DFT results

## CsCuTe (space group P213)
a learned potential, on slabs that it relaxed and DFT didn't results
weighted surface energy ⟨γ⟩ from the Wulff construction (slabs optimised with an ML potential, not with DFT): 0.27 J/m^2
Wulff area fraction of the main facet family from slabs relaxed with a machine-learning potential but not with DFT: 59 %
equilibrium crystal shape (ECS) flatness (slabs relaxed by ML potential, not DFT): 1
equilibrium morphology elongation (slabs optimised with an ML potential, not with DFT): 1
sphericity of the equilibrium crystal shape from slabs relaxed with a machine-learning potential rather than DFT: 0.95